Calculated properties

Crystal; System; Method; Remark; Molecular adsorption energy (negative if bound) [eV]
amorphous HfO2 with 6.7 OH per nm²; "H2O adsorbed on a full inhibitor layer of 1-hexyne (bound by BuCCH + OH* → C6H9* + H2O; 5.0 per nm²), 1.19 nm² cell"; rev-vdW-DF2//r2SCAN+rVV10; "r2SCAN+rVV10 missed its lab check on layers' densities and losses; one patch of a glass that a learned potential made; the reference surface relaxed to a lower form"; -0.81
w-CoO(0001) with a bridging OH density of 5.7 × 10¹⁴ cm⁻² (Co native oxide model); "H2O adsorbed on a full inhibitor layer of 3-hexyne (bound by hexyne + H* → C6H11*; 2.8 per nm²), 1.40 nm² supercell"; HSE06-D3(BJ)//r2SCAN+rVV10; "r2SCAN+rVV10 missed its lab check on layers' densities and losses; includes a rearrangement of the surface"; -0.80
bare TiN(100); "(1,3-cyclohexadiene)(p-cymene)ruthenium adsorbed on a full inhibitor layer of butanethiol (bound by BuSH → C4H9S* + ½ H2; 5.6 per nm²), less one molecule per cell,, 1.78 nm² cell"; r2SCAN+rVV10; "not checked against measurements; the reference layer relaxed to a lower form"; -0.68
Ru(0001)-(2×2)-O (0.25 ML, hcp sites); "MoO2Cl2 adsorbed on a full inhibitor layer of aniline (bound by aniline → C6H6N* + ½ H2; 4.0 per nm²), less one molecule per cell,, 1.76 nm² supercell"; r2SCAN+rVV10; not checked against measurements; -2.09
NiSi(010) without adsorbates, in the Pnma convention that takes b as the shortest axis; "MoO2Cl2 adsorbed on a full inhibitor layer of butanethiol (bound by BuSH → C4H9S* + H*; 4.4 per nm²), 1.13 nm² supercell"; r2SCAN+rVV10; "not checked against measurements; the slab has a lower form"; -0.87
distorted cubic TaN(100), bare; tetrakis(dimethylamido)hafnium adsorbed, 1.54 nm² supercell; r2SCAN+rVV10; "not checked against measurements; a structure isn't fully relaxed; includes a rearrangement of the surface; the ideal slab's distortion is peculiar to this cell"; -4.35
bare (111) face of copper; "H2O adsorbed on a full inhibitor layer of 1,3-dimethylimidazol-2-ylidene (bound by IMe → C5H7N2* + ½ H2; 3.4 per nm²), 1.48 nm² supercell"; optB88-vdW//r2SCAN+rVV10; r2SCAN+rVV10 missed its lab check on layers' densities and losses; -0.47
Si0.5Ge0.5(100), with OH on each dimer's Si and H on its Ge, on alternate sides of the row; "HfCl4 adsorbed on a full inhibitor layer of (dimethylamino)trimethylsilane (bound by SiMe3(NMe2) + H* → SiC3H9* + C2H7N; 3.3 per nm²), less one molecule per cell,, 1.22 nm² cell"; rev-vdW-DF2//r2SCAN+rVV10; "not checked against measurements; one random arrangement of the alloy"; -0.88